Computed values

## HfSi in Pnma, No. 62, added Hf atom, on a Si site, having kicked out the Si atom
r2SCAN + dilute-defect thermodynamics results
remark: not checked against measurements
low-temperature effective formation energy at exact stoichiometry: 8.15 eV

## Ni₅Al₃ in Cmmm, No. 65, added Al atom, on the Ni sublattice, displacing the host Ni, axes chosen with a < b
r2SCAN + dilute-defect thermodynamics results
remark: not checked against measurements; may not be converged with the cell's size; may depend on the cell's size
low-temperature effective formation energy at exact stoichiometry: 4.17 eV

## PdSi in Pnma, No. 62, added Si atom, on a Pd site, having kicked out the Pd atom
PBEsol + dilute-defect thermodynamics results
remark: not checked against measurements
low-temperature effective formation energy at exact stoichiometry: 2.70 eV

## Zr₃Al in Pm3̄m, No. 221, added Zr atom, on an Al site, having kicked out the Al atom
r2SCAN + dilute-defect thermodynamics results
remark: not checked against measurements; a host atom left its site as it relaxed
low-temperature effective formation energy at exact stoichiometry: 4.30 eV